[HSE06] Au7Ag5 (space group #12), (010)-oriented surface, 13.0 Å thick film: calculated band gap = 0.0 eV
[rVV10] RhClI2 (space group #12), atomically thin sheet, 1-layer-thick film: calculated band gap = 1.1 eV
[r2SCAN+SOC] Ir4Cd3Si (space group #69): calculated band gap = 0.0 eV
[HISS] PdAu2Zn2 (space group #166), (10-11)-oriented surface, 10.8 Å thick film: calculated band gap = 0.0 eV
[HSE06] Ni7Al (space group #139), (100)-oriented surface, 5.2 Å thick film: calculated band gap = 0.0 eV
[HSE06] RbCO2 (space group #55), (010)-oriented surface, 22.6 Å thick film: calculated band gap = 0.0 eV
[HSE06] Co5Ni2 (space group #12): calculated band gap = 0.0 eV
[optPBE-vdW] UBN (space group #63), (100)-oriented surface, 3.5 Å thick film: calculated band gap = 0.0 eV
[HSE06] Nb3Ir4Zn (space group #123), (110)-oriented surface, 4.0 Å thick film: calculated band gap = 0.0 eV
[HSE06] Sc2Zr3Co2 (space group #2): calculated band gap = 0.0 eV
[HSE06] NbInS2, (11-20) thin film, about 8 Å thick, with vanadium in place of the outermost niobium: calculated band gap = 0.0 eV
[HSE06] TaCrN (space group P31m), (10-10) surface, 4.4 Å film: calculated band gap = 0.0 eV